Simulation summary

MoO2Cl2 adsorbed on the Mo(321) surface; rev-vdW-DF2 (remark: this method missed its lab check on binding energies; some starts fell apart, so it may be short-lived); harmonic free energy of adsorption at 10 Pa (200 °C): -4.74 eV; harmonic free energy of adsorption at 10 Pa (300 °C): -4.45 eV; harmonic free energy of adsorption at 10 Pa (400 °C): -4.16 eV
CHCCHCCCHCHO adsorbed on the Ru(10-11) surface; RPBE//rev-vdW-DF2 (remark: the same calculation in rev-vdW-DF2 missed its lab check on binding energies); harmonic free energy of adsorption at 10 Pa (200 °C): -3.60 eV; harmonic free energy of adsorption at 10 Pa (300 °C): -3.25 eV; harmonic free energy of adsorption at 10 Pa (400 °C): -2.89 eV
O2 on Si-terminated h-MoSi2(10-11); optB88-vdW//rev-vdW-DF2 (remark: the same calculation in rev-vdW-DF2 missed its lab check on binding energies); harmonic free energy of adsorption at 10 Pa (200 °C): -1.71 eV; harmonic free energy of adsorption at 10 Pa (300 °C): -1.47 eV; harmonic free energy of adsorption at 10 Pa (400 °C): -1.23 eV
SiCl2F2 on (131)-oriented C54 TiSi2 with a mixed Si/Ti terminating layer (crystal axes chosen so that a < b < c); r2SCAN+rVV10//rev-vdW-DF2 (remark: the same calculation in rev-vdW-DF2 missed its lab check on binding energies); harmonic free energy of adsorption at 10 Pa (200 °C): 0.47 eV; harmonic free energy of adsorption at 10 Pa (300 °C): 0.71 eV; harmonic free energy of adsorption at 10 Pa (400 °C): 0.95 eV
CH2F2 adsorbed on the Rh(111) surface; optB88-vdW//rev-vdW-DF2 (remark: the same calculation in rev-vdW-DF2 missed its lab check on binding energies); harmonic free energy of adsorption at 10 Pa (200 °C): 0.76 eV; harmonic free energy of adsorption at 10 Pa (300 °C): 0.97 eV; harmonic free energy of adsorption at 10 Pa (400 °C): 1.17 eV